r2SCAN predicts that Ag2YAsO4 (space group #10) has a median optical excitation energy of 4.657 eV. CHGNet 0.3.0 (machine-learned potential) gives YNiCuZn (space group R3m) (+2% uniaxial strain along [11-20]) a volume per atom of 17.2 Å3/atom. vdW-DF2 gives the strontium molybdenum oxide Sr3MoO6 (space group #14) a calculated bandgap energy of 2.25 eV. SevenNet-0 (machine-learned potential) gives the cesium copper carbide CsCuC2 (space group #123) a lowest zone-centre optic mode frequency (negative when imaginary) of 41.60 cm^-1.